Simulation summary

PBEsol gives tetragonal Ba2AgLiTe2F2 (P-4m2, No. 115) a harmonic mean of the directional hole effective masses of 0.486 mₑ, a Hill shear modulus of 22.57 GPa, a VRH Young's modulus of 57.94 GPa, an elastic constant C11 of 86.23 GPa and an elastic constant C12 of 24.79 GPa.
PBEsol gives tetragonal BaAgPO4 (I-4, No. 82) a harmonic mean of the directional hole effective masses of 6.909 mₑ and a median of the energy distribution of optical transitions of 9.927 eV.
r2SCAN predicts that Mg2ZnGe2O7 (P-421m) (remark: doubtful) has a harmonic mean of the directional hole effective masses of 2.743 mₑ.
r2SCAN gives tetragonal Ca2SnSiP4 (I-4, No. 82) (lattice fixed to that of Cd2SnSiP4) (remark: doubtful) a harmonic mean of the directional hole effective masses of 1.578 mₑ.